Simulation summary

Nb3Ni electrode on a-SiO2 / r2SCAN with HSE06 band edges (remark: a learned potential made the glass; doubtful) / p-type barrier height: 5.252 eV